Compound, System, Functional, Remark, "Variation in defect formation energy with Fermi level at the top of the valence band, charge state -1, isotropic volume change of -1.5% [meV]", "Variation in defect formation energy with Fermi level at the top of the valence band, charge state -1, isotropic volume change of +1.5% [meV]", "Strain-induced shift in formation energy under -2% in-plane biaxial strain on (001), q = -1, EF = E_VBM [meV]", "Strain-induced shift in formation energy under +2% in-plane biaxial strain on (001), q = -1, EF = E_VBM [meV]", "Change in defect formation energy at -1% strain under uniaxial stress along [100] for charge state -1, most favorable orientation, Fermi level at the VBM [meV]", "Change in defect formation energy at +1% strain under uniaxial stress along [100] for charge state -1, most favorable orientation, Fermi level at the VBM [meV]"
wurtzite gallium(III) nitride, "complex of P substituting for N and Be substituting for Ga, in its lowest form at each charge", HSE, not checked against measurements, 129, -130, 192, -347, -25, -82